Crystal	Symmetry	Method	Result
BaGaN	C2/m	r2SCAN	stiffness coefficient c11 92.6 GPa; stiffness coefficient c12 26.5 GPa; stiffness coefficient c13 30.0 GPa; stiffness coefficient c22 84.9 GPa; stiffness coefficient c23 31.7 GPa; stiffness coefficient c33 74.2 GPa
Ba2Zn4GaSi3	P-4m2, tetragonal	r2SCAN	stiffness coefficient c11 103 GPa; stiffness coefficient c12 37.2 GPa; stiffness coefficient c13 46.8 GPa; stiffness coefficient c33 102 GPa; stiffness coefficient c44 37.7 GPa; stiffness coefficient c66 44.3 GPa
IrPdB	Fdd2, orthorhombic	r2SCAN	stiffness coefficient c11 336 GPa; stiffness coefficient c12 173 GPa; stiffness coefficient c13 231 GPa; stiffness coefficient c22 412 GPa; stiffness coefficient c23 159 GPa; stiffness coefficient c33 366 GPa
CuPtRhS4	Imma, orthorhombic	r2SCAN	stiffness coefficient c44 55.0 GPa; stiffness coefficient c55 52.8 GPa; stiffness coefficient c66 48.6 GPa
Ni3O4	C2/m, monoclinic	r²SCAN+U	stiffness coefficient c46 1.4 GPa
TaAu5	P4/mmm, tetragonal	r2SCAN	stiffness coefficient c11 205 GPa; stiffness coefficient c12 143 GPa; stiffness coefficient c13 153 GPa; stiffness coefficient c33 189 GPa; stiffness coefficient c44 43.4 GPa; stiffness coefficient c66 27.0 GPa
FeCrV2O8	C2/m, monoclinic	r²SCAN+U	stiffness coefficient c11 228 GPa; stiffness coefficient c12 127 GPa; stiffness coefficient c13 109 GPa; stiffness coefficient c22 222 GPa; stiffness coefficient c23 107 GPa; stiffness coefficient c33 286 GPa
CsCa(N3)3·H2O	P-1, triclinic	r2SCAN	stiffness coefficient c11 50.3 GPa; stiffness coefficient c12 11.7 GPa; stiffness coefficient c13 5.2 GPa; stiffness coefficient c22 35.1 GPa; stiffness coefficient c23 13.3 GPa; stiffness coefficient c33 23.3 GPa
La5PTe4	I4/mmm, tetragonal	r²SCAN+rVV10	stiffness coefficient c11 101 GPa; stiffness coefficient c12 63.8 GPa; stiffness coefficient c13 24.6 GPa; stiffness coefficient c33 134 GPa; stiffness coefficient c44 16.8 GPa; stiffness coefficient c66 73.5 GPa
La4Co3MnO12	P-1, triclinic	r²SCAN+U	stiffness coefficient c45 0.8 GPa; stiffness coefficient c46 0.9 GPa; stiffness coefficient c56 0.8 GPa
Ni2SnAs	Pmmn, orthorhombic	r2SCAN	stiffness coefficient c44 79.6 GPa; stiffness coefficient c55 38.9 GPa; stiffness coefficient c66 83.7 GPa
YFe2B6	Immm, orthorhombic	r2SCAN	stiffness coefficient c11 435 GPa; stiffness coefficient c12 124 GPa; stiffness coefficient c13 78.5 GPa; stiffness coefficient c22 321 GPa; stiffness coefficient c23 132 GPa; stiffness coefficient c33 513 GPa
CaCO3	P-1, triclinic	r2SCAN	stiffness coefficient c11 92.6 GPa; stiffness coefficient c12 72.2 GPa; stiffness coefficient c13 55.6 GPa; stiffness coefficient c22 173 GPa; stiffness coefficient c23 12.6 GPa; stiffness coefficient c33 112 GPa
HfTi2N2	Immm, orthorhombic	r2SCAN	stiffness coefficient c44 109 GPa; stiffness coefficient c55 171 GPa; stiffness coefficient c66 130 GPa
TlFe2Br8	C2/m, monoclinic	r²SCAN+U+rVV10	stiffness coefficient c46 -1.3 GPa
Y6MnGe2S14	P3, trigonal	r2SCAN	stiffness coefficient c11 120 GPa; stiffness coefficient c12 40.9 GPa; stiffness coefficient c13 55.7 GPa; stiffness coefficient c33 62.4 GPa; stiffness coefficient c44 44.6 GPa; stiffness coefficient c14 -2.3 GPa
Zr2ZnC	Cmcm, orthorhombic	r2SCAN	stiffness coefficient c11 290 GPa; stiffness coefficient c12 66.3 GPa; stiffness coefficient c13 74.0 GPa; stiffness coefficient c22 226 GPa; stiffness coefficient c23 53.1 GPa; stiffness coefficient c33 317 GPa
Fe(SO4)2	P1, triclinic	r²SCAN+U	stiffness coefficient c24 -2.4 GPa; stiffness coefficient c25 -3.4 GPa; stiffness coefficient c26 -0.5 GPa; stiffness coefficient c34 2.7 GPa; stiffness coefficient c35 1.9 GPa; stiffness coefficient c36 -2.8 GPa
Nb2NiS6	C2/m, monoclinic	r²SCAN+rVV10	stiffness coefficient c44 29.0 GPa; stiffness coefficient c55 16.5 GPa; stiffness coefficient c66 10.6 GPa; stiffness coefficient c15 5.1 GPa; stiffness coefficient c25 2.5 GPa; stiffness coefficient c35 16.0 GPa
Ca6Cr2N6H	R-3	r2SCAN	stiffness coefficient c15 -1.5 GPa
Sr2Pd2Zn	C2/c, monoclinic	r2SCAN	stiffness coefficient c11 83.6 GPa; stiffness coefficient c12 36.3 GPa; stiffness coefficient c13 44.3 GPa; stiffness coefficient c22 80.4 GPa; stiffness coefficient c23 38.5 GPa; stiffness coefficient c33 80.9 GPa
Y8RuCu2	C2/m, monoclinic	r2SCAN	stiffness coefficient c44 30.9 GPa; stiffness coefficient c55 15.0 GPa; stiffness coefficient c66 32.4 GPa; stiffness coefficient c15 -2.0 GPa; stiffness coefficient c25 1.9 GPa; stiffness coefficient c35 -7.3 GPa
YCl4	C2/m, monoclinic	r²SCAN+rVV10	stiffness coefficient c11 29.2 GPa; stiffness coefficient c12 15.6 GPa; stiffness coefficient c13 7.0 GPa; stiffness coefficient c22 23.3 GPa; stiffness coefficient c23 7.3 GPa; stiffness coefficient c33 6.0 GPa
ScGeTe3	P2_1/m, monoclinic	r²SCAN+rVV10	stiffness coefficient c11 68.3 GPa; stiffness coefficient c12 29.4 GPa; stiffness coefficient c13 30.8 GPa; stiffness coefficient c22 62.4 GPa; stiffness coefficient c23 25.9 GPa; stiffness coefficient c33 50.2 GPa